Calculations on a polar Pca2_1 ZrO2(001) slab between the (110) faces of two tungsten electrodes shorted together (8 cation planes thick, bcc W strained to fit the film, abrupt single-domain model, polarization counted from cubic fluorite, with 1/2 O added for each outermost cation at its top interface) with r²SCAN+rVV10 (remark: not checked against measurements; such voltages were far off in lab checks, mostly with the wrong sign) yield a built-in potential at zero displacement field (top minus bottom electron barrier) of -0.33 V.